Simulation summary

rhombohedral AuInS (R-3m) by HSE06 hybrid DFT → calculated band gap 0.0 eV
monoclinic H<sub>3</sub>CdSCl<sub>3</sub> (Pm) by HLE16 → calculated band gap 2.9 eV
tetragonal GaNi<sub>6</sub>Ti (P4/mmm), lattice fixed to that of CoNi<sub>6</sub>Ga by GGA-PBEsol → calculated band gap 0.0 eV
monoclinic Ga<sub>3</sub>In<sub>5</sub>N<sub>8</sub> (C2/m) by HSE12 → calculated band gap 1.8 eV
trigonal H<sub>2</sub>Ca<sub>2</sub>O<sub>3</sub> (P-3m1), ε_[11-20] = +0.8%, uniaxial by ωB97X → calculated band gap 10.4 eV
tetragonal Al<sub>3</sub>PtFe<sub>2</sub> (P4/mmm), under uniaxial strain of +2% in the [100] direction, other dimensions fixed by HSEsol → calculated band gap 0.0 eV
tetragonal CoPd<sub>2</sub>Ti (P4/mmm) by SCAN+rVV10 → calculated band gap 0.0 eV
KAlSe2 (I-42d) by DFT-LDA → calculated band gap 2.5 eV